Relaxed structures from a DFT study of the Se vacancy at the Zn core of the 30° Shockley partial in ZnSe (F-43m)

They can include metastable forms and reference structures, such as a clean host or a free molecule. Learned potentials proposed many of the starting structures, and made any amorphous part.

The defect in the dipole's cell (Se287Zn288, charge +2), relaxed in r2SCAN:
575
Lattice="21.4935 -19.6491 0.9503 20.2659 19.6491 -1.1305 0 0 16.0278" pbc="T T T"
Se 11.007 9.37 -0.543
Zn 27.24 10.269 -0.517
Se 27.238 12.693 -0.478
Se 15.69 6.109 -0.382
Zn 24.953 6.983 -0.41
Se 17.993 9.378 -0.375
Se 24.939 9.418 -0.426
Zn 13.342 10.122 -0.424
Zn 20.311 10.203 -0.374
Se 13.368 12.657 -0.42
Zn 15.738 13.418 -0.374
Zn 22.647 13.502 -0.378
Zn 22.715 3.691 -0.271
Se 22.664 6.135 -0.35
Zn 18.004 6.913 -0.346
Se 20.322 12.661 -0.345
Se 22.671 15.948 -0.31
Zn 18.159 16.766 -0.222
Se 25.236 -0.422 -0.077
Zn 20.601 0.41 -0.089
Zn 27.459 0.486 -0.092
Zn 13.692 0.385 -0.034
Se 16.16 -3.691 0.147
Zn 18.442 -2.864 0.082
Zn 25.402 -2.875 0.114
Se 30.219 -3.638 0.186
Se 13.917 -6.964 0.333
Zn 11.545 -2.864 0.29
Zn 30.176 -6.175 0.36
Zn 9.293 -6.142 0.546
Se 9.272 -3.729 0.618
Se 37.279 -3.747 0.739
Zn 4.737 -2.848 0.753
Se 39.707 -0.424 0.823
Se 4.809 -0.401 0.86
Se 32.74 -0.35 0.927
Zn 37.468 0.477 0.916
Zn 2.552 0.434 0.961
Zn 32.216 -2.704 1.103
Zn 9.389 0.272 1.053
Se 37.591 2.901 1.079
Zn 5.128 3.672 1.198
Zn 33.084 3.812 1.22
Se 33.07 6.217 1.276
Zn 30.679 0.745 1.43
Se 9.816 2.758 1.369
Zn 7.515 6.878 1.401
Se 30.745 3.084 1.461
Se 12.164 6.039 1.534
Zn 28.408 7.044 1.461
Se 28.408 9.46 1.473
Zn 26.092 13.516 1.54
Zn 12.171 3.519 1.591
Se 26.131 6.167 1.59
Zn 14.479 6.857 1.611
Se 14.5 9.35 1.579
Se 21.468 9.396 1.629
Zn 16.824 10.164 1.626
Zn 23.777 10.232 1.585
Se 16.843 12.641 1.648
Se 23.777 12.672 1.616
Se 16.953 2.849 1.72
Se 23.896 2.862 1.741
Zn 19.246 3.666 1.742
Zn 26.15 3.739 1.663
Se 19.187 6.121 1.664
Zn 21.489 6.946 1.653
Zn 19.181 13.465 1.664
Zn 21.575 16.783 1.716
Se 19.241 15.924 1.762
Se 21.781 -0.418 1.929
Se 28.693 -0.411 1.926
Zn 17.142 0.397 1.912
Zn 24.049 0.422 1.911
Se 14.878 -0.426 1.971
Se 24.253 -16.763 2.113
Zn 19.665 -15.921 2.146
Se 19.625 -3.681 2.094
Se 26.634 -3.68 2.131
Zn 14.969 -2.868 2.138
Zn 21.916 -2.867 2.081
Se 19.705 -13.48 2.215
Se 26.658 -13.505 2.227
Zn 22.034 -12.664 2.194
Se 22.041 -10.209 2.213
Zn 24.359 -9.41 2.229
Se 17.382 -6.944 2.23
Se 24.352 -6.944 2.188
Zn 26.662 -6.159 2.236
Zn 19.684 -6.128 2.179
Zn 28.93 -2.896 2.176
Zn 15.126 -12.626 2.301
Se 29.012 -10.27 2.316
Se 15.104 -10.203 2.333
Zn 17.414 -9.381 2.252
Zn 12.748 -6.13 2.337
Se 12.702 -3.715 2.287
Zn 31.329 -9.491 2.405
Se 31.341 -6.976 2.358
Zn 10.46 -9.378 2.486
Se 10.446 -6.962 2.533
Zn 33.651 -6.223 2.533
Se 33.762 -3.716 2.601
Zn 8.138 -2.822 2.632
Se 5.83 -3.707 2.741
Zn 36.12 -2.833 2.713
Zn 40.882 0.432 2.842
Se 36.235 -0.397 2.863
Zn 6.02 0.367 2.87
Se 8.226 -0.463 2.986
Se 1.387 -0.411 2.957
Zn 34.002 0.515 2.977
Zn 36.487 3.749 3.101
Se 6.263 2.841 3.201
Se 34.153 2.921 3.21
Zn 31.91 7.039 3.301
Zn 8.665 3.49 3.387
Se 8.67 6.027 3.406
Zn 29.536 3.859 3.492
Se 29.588 6.254 3.457
Zn 10.985 6.852 3.516
Se 11.003 9.357 3.466
Zn 27.241 10.268 3.49
Se 27.239 12.691 3.528
Se 13.432 2.796 3.631
Se 15.689 6.101 3.623
Zn 24.954 6.984 3.598
Se 17.99 9.38 3.632
Se 24.94 9.418 3.581
Zn 13.323 10.156 3.566
Zn 20.308 10.202 3.635
Se 13.355 12.649 3.563
Zn 15.69 13.455 3.648
Zn 22.641 13.499 3.629
Se 27.331 2.894 3.668
Zn 15.724 3.629 3.699
Zn 22.716 3.691 3.736
Se 22.665 6.135 3.657
Zn 17.999 6.914 3.659
Se 20.317 12.658 3.663
Se 22.677 15.945 3.707
Se 20.437 2.856 3.758
Zn 18.092 16.769 3.755
Se 11.439 -0.509 3.855
Se 18.321 -0.417 3.933
Se 25.24 -0.424 3.929
Zn 20.596 0.409 3.917
Zn 27.47 0.476 3.914
Zn 13.649 0.318 3.978
Se 20.774 -16.769 4.14
Zn 23.118 -15.943 4.121
Se 16.151 -3.684 4.15
Se 23.118 -3.682 4.093
Zn 18.435 -2.863 4.086
Zn 25.415 -2.878 4.121
Se 23.172 -13.485 4.194
Zn 25.507 -12.688 4.225
Zn 18.572 -12.65 4.228
Se 25.526 -10.216 4.236
Zn 20.882 -9.395 4.218
Se 20.86 -6.944 4.185
Zn 16.208 -6.121 4.234
Zn 23.165 -6.14 4.184
Se 30.211 -3.623 4.215
Se 16.248 -13.473 4.294
Se 18.567 -10.209 4.251
Zn 13.941 -9.38 4.345
Zn 27.851 -9.435 4.303
Se 13.913 -6.956 4.335
Se 27.857 -6.945 4.251
Zn 30.166 -6.138 4.339
Zn 11.563 -2.841 4.328
Se 11.627 -10.195 4.473
Zn 9.29 -6.128 4.557
Se 9.272 -3.721 4.615
Zn 32.553 -2.914 4.622
Se 37.235 -3.721 4.68
Zn 4.739 -2.85 4.767
Se 39.692 -0.423 4.823
Se 4.809 -0.403 4.884
Se 32.762 -0.421 4.902
Zn 37.432 0.438 4.895
Zn 2.552 0.431 4.975
Se 37.585 2.875 5.083
Zn 5.116 3.677 5.19
Zn 33.074 3.822 5.238
Se 33.065 6.225 5.29
Zn 30.729 0.69 5.415
Se 9.897 2.764 5.44
Zn 7.51 6.895 5.375
Se 30.751 3.046 5.464
Se 12.184 6.082 5.538
Zn 28.406 7.048 5.475
Se 28.407 9.463 5.483
Zn 26.099 13.519 5.545
Zn 12.205 3.592 5.587
Se 26.131 6.165 5.597
Zn 14.499 6.887 5.612
Se 14.501 9.371 5.572
Se 21.471 9.395 5.635
Zn 16.821 10.181 5.628
Zn 23.78 10.235 5.592
Se 16.839 12.654 5.649
Se 23.782 12.676 5.622
Se 16.95 2.848 5.723
Se 23.895 2.861 5.747
Zn 19.243 3.666 5.748
Zn 26.149 3.736 5.666
Se 19.186 6.122 5.669
Zn 21.488 6.946 5.659
Zn 19.171 13.476 5.667
Se 19.212 15.933 5.744
Zn 21.549 16.782 5.715
Zn 10.278 0.271 5.77
Se 21.779 -0.419 5.933
Se 28.703 -0.401 5.934
Zn 17.142 0.398 5.924
Zn 24.047 0.421 5.912
Se 14.88 -0.43 5.988
Se 24.247 -16.764 6.121
Se 19.621 -3.682 6.096
Se 26.636 -3.677 6.14
Zn 21.911 -2.869 6.078
Zn 19.653 -15.931 6.152
Se 19.703 -13.487 6.222
Se 26.655 -13.501 6.228
Zn 22.031 -12.668 6.202
Se 22.04 -10.213 6.22
Zn 24.359 -9.413 6.235
Se 17.38 -6.943 6.234
Se 24.348 -6.946 6.196
Zn 26.657 -6.155 6.238
Zn 19.682 -6.129 6.184
Zn 14.979 -2.868 6.157
Zn 28.941 -2.88 6.169
Zn 15.122 -12.622 6.309
Se 29.013 -10.26 6.312
Se 15.101 -10.199 6.339
Zn 17.412 -9.38 6.258
Se 31.351 -6.963 6.344
Se 12.714 -3.728 6.305
Zn 31.33 -9.469 6.401
Zn 12.752 -6.144 6.352
Zn 10.46 -9.383 6.494
Se 10.447 -6.966 6.537
Zn 33.682 -6.205 6.513
Se 33.751 -3.715 6.59
Se 5.849 -3.699 6.75
Zn 8.172 -2.856 6.651
Zn 36.106 -2.893 6.689
Zn 40.866 0.428 6.837
Se 8.216 -0.438 6.909
Se 36.234 -0.433 6.869
Zn 5.988 0.441 6.878
Zn 33.998 0.475 6.92
Se 1.373 -0.412 6.962
Zn 36.476 3.734 7.094
Se 6.276 2.884 7.198
Se 34.148 2.89 7.209
Zn 31.907 7.04 7.313
Zn 8.673 3.611 7.371
Se 8.664 6.098 7.4
Zn 29.543 3.844 7.482
Se 29.589 6.243 7.463
Zn 10.998 6.862 7.526
Se 11.007 9.365 7.467
Zn 27.241 10.269 7.5
Se 27.239 12.692 7.537
Se 13.443 2.827 7.637
Se 15.693 6.105 7.626
Zn 24.954 6.982 7.604
Se 17.991 9.384 7.632
Se 24.94 9.417 7.589
Zn 13.326 10.157 7.563
Zn 20.309 10.204 7.639
Se 13.357 12.649 7.57
Zn 22.641 13.5 7.633
Se 27.329 2.899 7.675
Zn 15.745 3.637 7.71
Zn 22.716 3.69 7.743
Se 22.665 6.134 7.664
Zn 18.002 6.919 7.665
Se 20.318 12.66 7.662
Zn 15.691 13.455 7.652
Se 22.672 15.947 7.701
Zn 18.089 16.768 7.749
Se 20.436 2.855 7.764
Se 11.451 -0.465 7.939
Se 18.328 -0.418 7.941
Se 25.234 -0.422 7.933
Zn 20.601 0.408 7.923
Zn 27.464 0.482 7.901
Zn 13.693 0.384 7.981
Se 20.77 -16.773 8.146
Zn 23.114 -15.945 8.129
Se 23.099 -3.686 8.096
Zn 18.443 -2.865 8.095
Zn 25.389 -2.877 8.103
Se 23.173 -13.488 8.202
Zn 18.566 -12.656 8.232
Zn 25.51 -12.694 8.232
Se 25.524 -10.222 8.244
Zn 20.877 -9.399 8.222
Se 20.853 -6.947 8.192
Zn 16.212 -6.126 8.242
Zn 23.158 -6.143 8.188
Se 16.161 -3.69 8.161
Se 30.195 -3.628 8.217
Se 16.243 -13.483 8.298
Se 18.563 -10.213 8.257
Zn 27.852 -9.449 8.306
Se 13.917 -6.962 8.348
Se 27.853 -6.955 8.253
Zn 30.157 -6.138 8.305
Zn 11.546 -2.864 8.305
Zn 13.941 -9.384 8.354
Se 11.625 -10.194 8.484
Zn 32.542 -2.917 8.548
Zn 9.294 -6.142 8.561
Se 9.274 -3.73 8.634
Se 37.232 -3.722 8.692
Zn 4.736 -2.849 8.766
Se 39.691 -0.425 8.831
Se 4.808 -0.402 8.873
Se 32.757 -0.428 8.899
Zn 37.43 0.436 8.869
Zn 2.55 0.431 8.971
Zn 9.39 0.271 9.067
Se 37.581 2.872 9.082
Zn 5.127 3.67 9.211
Zn 33.075 3.804 9.23
Se 33.066 6.21 9.295
Zn 30.719 0.679 9.404
Se 9.816 2.757 9.381
Zn 7.514 6.875 9.411
Se 30.749 3.035 9.466
Se 12.164 6.036 9.545
Zn 28.41 7.041 9.481
Se 28.409 9.458 9.491
Zn 12.171 3.517 9.603
Se 26.131 6.166 9.605
Zn 14.481 6.85 9.617
Se 14.505 9.339 9.561
Se 21.468 9.395 9.641
Zn 16.825 10.165 9.633
Zn 23.777 10.232 9.598
Se 23.777 12.672 9.627
Zn 26.092 13.516 9.553
Se 16.953 2.848 9.735
Zn 26.15 3.738 9.673
Se 19.187 6.121 9.674
Zn 21.488 6.946 9.666
Se 16.844 12.643 9.652
Zn 19.181 13.466 9.67
Se 19.227 15.926 9.732
Zn 21.565 16.782 9.717
Se 23.896 2.86 9.755
Zn 19.246 3.665 9.755
Se 21.78 -0.42 9.943
Se 28.688 -0.401 9.932
Zn 17.142 0.396 9.927
Zn 24.048 0.42 9.919
Se 14.879 -0.427 9.985
Se 24.253 -16.766 10.126
Se 19.623 -3.683 10.109
Se 26.584 -3.688 10.134
Zn 21.914 -2.869 10.091
Zn 28.861 -2.881 10.108
Zn 19.648 -15.934 10.155
Se 19.699 -13.49 10.227
Se 26.656 -13.507 10.24
Zn 22.027 -12.671 10.206
Se 22.034 -10.216 10.226
Zn 24.353 -9.417 10.238
Se 24.339 -6.952 10.201
Se 17.381 -6.946 10.245
Zn 26.647 -6.165 10.231
Zn 19.682 -6.13 10.193
Zn 14.971 -2.869 10.153
Zn 15.12 -12.628 10.311
Se 29.009 -10.273 10.326
Se 15.101 -10.205 10.347
Zn 17.412 -9.383 10.266
Se 31.334 -6.978 10.33
Se 12.703 -3.715 10.302
Zn 31.326 -9.492 10.401
Zn 12.748 -6.131 10.353
Zn 10.459 -9.379 10.504
Se 10.446 -6.963 10.549
Zn 33.646 -6.235 10.49
Se 33.753 -3.723 10.574
Zn 8.138 -2.822 10.646
Zn 36.112 -2.844 10.671
Se 5.83 -3.707 10.755
Zn 40.876 0.429 10.835
Se 36.24 -0.41 10.875
Zn 6.019 0.366 10.883
Zn 33.996 0.473 10.902
Se 8.226 -0.463 11
Se 1.383 -0.412 10.967
Zn 36.474 3.735 11.089
Se 6.263 2.84 11.214
Se 34.144 2.881 11.216
Zn 31.91 7.032 11.316
Zn 8.665 3.486 11.4
Se 8.669 6.025 11.419
Zn 29.55 3.834 11.485
Se 29.592 6.234 11.47
Zn 10.985 6.843 11.526
Se 11.002 9.356 11.474
Zn 13.342 10.1 11.547
Zn 27.239 10.269 11.504
Se 13.382 12.626 11.53
Se 27.238 12.692 11.542
Se 13.432 2.796 11.645
Se 15.688 6.1 11.635
Zn 24.952 6.983 11.611
Se 17.992 9.375 11.638
Se 24.938 9.418 11.596
Zn 20.31 10.202 11.647
Zn 22.646 13.5 11.639
Se 27.332 2.899 11.683
Zn 15.724 3.627 11.713
Zn 22.716 3.69 11.749
Se 22.664 6.134 11.671
Zn 18.001 6.908 11.67
Se 20.322 12.66 11.67
Zn 15.735 13.414 11.674
Se 22.67 15.947 11.713
Zn 18.138 16.764 11.733
Se 20.436 2.855 11.772
Se 11.439 -0.509 11.869
Se 18.322 -0.418 11.948
Se 25.237 -0.423 11.944
Zn 20.597 0.408 11.931
Zn 27.462 0.484 11.904
Zn 13.649 0.318 11.992
Se 20.771 -16.773 12.149
Zn 23.115 -15.946 12.131
Se 23.107 -3.685 12.111
Zn 18.436 -2.864 12.102
Zn 25.399 -2.877 12.132
Zn 32.223 -2.676 12.056
Se 23.168 -13.489 12.207
Zn 18.566 -12.657 12.237
Zn 25.503 -12.694 12.236
Se 25.517 -10.222 12.249
Zn 20.878 -9.399 12.23
Se 20.856 -6.947 12.2
Zn 16.208 -6.122 12.249
Zn 23.162 -6.143 12.199
Se 16.152 -3.686 12.165
Se 30.068 -3.653 12.196
Se 16.242 -13.484 12.302
Se 18.564 -10.214 12.264
Zn 27.841 -9.448 12.305
Se 27.84 -6.954 12.26
Zn 30.151 -6.19 12.285
Zn 11.562 -2.842 12.342
Zn 13.94 -9.383 12.359
Se 13.913 -6.959 12.351
Se 11.627 -10.201 12.489
Zn 9.289 -6.127 12.571
Se 9.272 -3.721 12.63
Se 37.241 -3.742 12.662
Zn 4.735 -2.85 12.778
Se 39.699 -0.427 12.835
Se 32.776 -0.476 12.92
Se 4.806 -0.402 12.896
Zn 37.459 0.478 12.852
Zn 2.55 0.431 12.984
Se 37.589 2.897 13.084
Zn 5.114 3.672 13.203
Zn 33.081 3.803 13.237
Se 33.068 6.206 13.304
Zn 30.745 0.673 13.438
Zn 7.505 6.879 13.389
Se 9.897 2.763 13.455
Se 30.76 3.026 13.476
Zn 28.406 7.044 13.481
Se 28.407 9.459 13.494
Zn 12.204 3.589 13.601
Se 12.183 6.082 13.552
Se 26.13 6.165 13.611
Zn 14.5 6.877 13.628
Se 14.499 9.368 13.587
Se 21.47 9.396 13.649
Zn 16.832 10.15 13.642
Zn 23.779 10.236 13.606
Se 23.781 12.678 13.635
Zn 26.099 13.521 13.558
Se 16.949 2.849 13.739
Zn 26.148 3.737 13.681
Se 19.185 6.121 13.683
Zn 21.487 6.946 13.673
Se 16.869 12.631 13.664
Zn 19.203 13.477 13.681
Zn 21.56 16.785 13.728
Zn 10.278 0.271 13.784
Se 23.895 2.861 13.762
Zn 19.243 3.665 13.761
Se 19.213 15.937 13.756
Se 21.78 -0.419 13.949
Se 28.697 -0.377 13.948
Zn 17.142 0.399 13.939
Zn 24.047 0.422 13.928
Se 14.879 -0.43 14.002
Se 24.244 -16.765 14.133
Se 19.622 -3.683 14.114
Zn 21.913 -2.869 14.1
Zn 19.664 -15.923 14.16
Se 19.704 -13.482 14.234
Se 26.65 -13.505 14.242
Zn 22.033 -12.666 14.215
Se 22.04 -10.211 14.235
Zn 24.359 -9.412 14.25
Se 17.38 -6.946 14.249
Se 24.351 -6.945 14.212
Zn 19.681 -6.13 14.2
Se 26.625 -3.679 14.163
Zn 14.979 -2.869 14.171
Zn 28.894 -2.823 14.179
Zn 15.122 -12.63 14.318
Se 28.993 -10.272 14.325
Zn 17.412 -9.384 14.272
Zn 26.66 -6.158 14.257
Se 12.714 -3.729 14.319
Se 15.101 -10.206 14.352
Zn 31.306 -9.525 14.413
Se 31.302 -6.976 14.354
Zn 12.751 -6.145 14.366
Zn 10.459 -9.383 14.507
Zn 33.67 -6.81 14.508
Se 10.446 -6.967 14.551
Zn 8.169 -2.855 14.664
Zn 36.742 -2.699 14.725
Se 5.845 -3.697 14.762
Se 8.215 -0.437 14.923
Se 36.288 -0.363 14.889
Zn 5.987 0.442 14.891
Zn 40.874 0.435 14.852
Se 1.377 -0.41 14.976
Zn 34.014 0.453 14.968
Zn 36.486 3.733 15.107
Se 6.275 2.884 15.212
Se 34.153 2.866 15.22
Zn 31.909 7.038 15.321
Zn 8.673 3.609 15.386
Se 8.664 6.098 15.415
Zn 29.542 3.847 15.487
Se 29.59 6.245 15.469
Zn 10.999 6.857 15.543
Se 13.442 2.828 15.651
Se 27.331 2.9 15.69
Zn 15.744 3.639 15.726
Se 20.436 2.856 15.778
Se 11.45 -0.464 15.952
Se 18.328 -0.418 15.955
Zn 23.117 -15.942 16.143
Se 23.11 -3.683 16.117
Se 20.771 -16.768 16.159
Se 23.174 -13.485 16.215
Zn 18.568 -12.655 16.246
Zn 25.512 -12.692 16.248
Zn 20.879 -9.397 16.238
Se 20.857 -6.945 16.207
Zn 23.163 -6.141 16.206
Se 16.243 -13.486 16.311
Se 18.564 -10.213 16.271
Se 25.526 -10.218 16.259
Zn 27.853 -9.449 16.331
Se 27.864 -6.949 16.272
Zn 16.212 -6.127 16.256
Zn 13.942 -9.386 16.367
Se 11.626 -10.196 16.495
